First-principles data

monoclinic Ag2IrF6 (C2/m, no. 12) by r2SCAN → density of states effective mass for electrons 7.6 m₀, 300 K effective density of conduction-band states NC 5.2e+20 per cm³, spacing of the two lowest conduction bands in the spin channel of the CBM 2.10 eV, energy distance to the bottom of the conduction band of opposite spin 1.56 eV, hole eff. mass 2.8 m₀, density of states effective mass of holes 2.4 m₀